{"compound": "MnIrNiAl", "space_group": "Pmmm", "method": "PBEsol+SOC", "net moment [μB per atom]": 1.08}
{"compound": "V2Nb2S5Se3", "space_group": "Pm", "system": "spins alternating (001) planes", "method": "SOGGA11", "net moment [μB per atom]": 0.06}
{"compound": "V2AgO6", "space_group": "P-1", "method": "HSE06", "net moment [μB per atom]": 0.11}
{"compound": "chromium selenide Cr3Se4", "space_group": "P-1", "method": "HISS", "net moment [μB per atom]": 0.00}
{"compound": "C8H5NiS5", "space_group": "P21", "method": "LDA", "net moment [μB per atom]": 0.05}
{"compound": "Mn-Ag compound MnAg5", "space_group": "Amm2", "method": "r2SCAN", "remark": "not the ground state", "net moment [μB per atom]": 0.76}
{"compound": "UO2Br", "space_group": "Cmcm", "method": "rVV10", "net moment [μB per atom]": 0.25}
{"compound": "ZrCrSb", "space_group": "Pnma", "system": "-0.8% uniaxial strain along [010]", "method": "TM", "net moment [μB per atom]": 0.00}
{"compound": "BaLuCuFeO5", "space_group": "P4mm", "system": "+1.5% uniaxial strain along [110]", "method": "MS-PBEl", "remark": "not the ground state", "net moment [μB per atom]": 0.54}
{"compound": "Mn-Cu-Al compound MnCu3Al2", "space_group": "Cmmm", "system": "at 8 GPa", "method": "TASK", "net moment [μB per atom]": 0.61}
{"compound": "titanium chromium niobium oxide TiCr2NbO8", "space_group": "C222", "system": "on the lattice of TiV2NbO8", "method": "r2SCAN", "net moment [μB per atom]": 0.42}
{"compound": "cesium scandium manganese iodide CsScMnI6", "space_group": "P312", "method": "MS1", "net moment [μB per atom]": 0.56}
{"compound": "Mg4TiAg5", "space_group": "P4/mmm", "method": "PBEsol", "net moment [μB per atom]": 0.10}
{"compound": "Ce-Pt-Al compound CePt2Al2", "space_group": "P4/nmm", "method": "r²SCAN+SOC", "net moment [μB per atom]": 0.19}
{"compound": "rubidium iron oxide Rb3FeO4", "space_group": "I4/mmm", "method": "PBEsol", "net moment [μB per atom]": 0.62}
{"compound": "Ag2CoSiTe4", "space_group": "I-42m", "system": "+1.6% biaxial strain in the (001) plane", "method": "r2SCAN", "net moment [μB per atom]": 0.37}